First-principles data

1. rhombohedral Ag3NSeO3 (R3c), O on the N site (O_N), in equilibrium with the phases into which the crystal would decompose: r²SCAN with HSE06 band edges (remark: further charges may be stable; Its formation energy is below zero at every Fermi level, so either the crystal takes up this defect in bulk, or a competing phase that would limit it isn't listed) formation energy with Fermi level at valence band top (charge -1) 0.46 eV
2. cubic Ca4Mg4Fe3H22 (P-43m), valence-band holes: HSE06 + SOC (remark: The holes are so heavy that they may hop rather than move in bands, which the calculation assumes) Seebeck coefficient at 600 K (doping 1e+18 per cm³) 904 μV/K, Seebeck coefficient at 600 K (doping 1e+19 per cm³) 705 μV/K, Seebeck coefficient at 600 K (doping 1e+20 per cm³) 507 μV/K, Seebeck coefficient at 600 K (doping 1e+21 per cm³) 310 μV/K
3. filled skutterudite BaCo4Sb12: r²SCAN Curie temperature 244 K, mean field temperature 272 K, Curie Weiss temperature 272 K, magnon bandwidth 369 meV
4. orthorhombic Ba12Cu5In (Immm): r²SCAN field gradient Vzz (In) 5.90 ×10²¹ V/m², field gradient's asymmetry (In) 0.16, quadrupole coupling size (In) 110 MHz, highest NQR line (In) 18.3 MHz
5. Ce3Ir2Cu2Si4 (Immm): r²SCAN field gradient Vzz (Ir) -6.28 ×10²¹ V/m², field gradient's asymmetry (Ir) 0.13, quadrupole coupling size (Ir) 124 MHz, highest NQR line (Ir) 62.1 MHz, field gradient's asymmetry (Cu) 0.10
6. monoclinic LaPdScTe3 (P2_1/m): r²SCAN + SOC (remark: The undoped crystal's own electrons and holes change the coefficient by 10 μV/K or more up to 10²⁰ per cm³ at 300 K, up to 10²⁰ at 600 K and up to 10²⁰ at 900 K, and the second set's often at heavier doping and lower temperature too. Those values, of which some even have their sign reversed, hang on the overlap, and on giving electrons and holes the same relaxation time. r2SCAN can close a real gap) undoped Seebeck coefficient (300 K) -2 μV/K
7. orthorhombic CoNi2Rh (Ama2): r²SCAN + SOC orbital moments (spins along a, Rh) 0.067 μB, orbital moments (spins along c, Rh) 0.065 μB
8. CoAuTe2 (R-3m): r²SCAN quadrupole coupling size (Au) 540 MHz, highest NQR line (Au) 270 MHz
9. orthorhombic Ti4Mn3Pt (Pmmm): r²SCAN magnon bandwidth 430 meV
10. tetragonal LaFeSn (P4/nmm): r²SCAN + SOC magnetic anisotropy constant 0.20 MJ/m³, magnetic anisotropy energy 0.094 meV per magnetic atom
11. AcBr3(10-10)/InSb(111)A: r²SCAN+rVV10 with HSE06 band edges valence offset (film less substrate) -3.13 eV, conduction offset (film less substrate) 1.73 eV
12. Al0.9Hf0.1O1.55 gate dielectric on Si3Ge: r²SCAN (remark: a learned potential made the glass; this method failed its lab check) insulator density 3.883 g/cm³, insulator's optical permittivity 2.891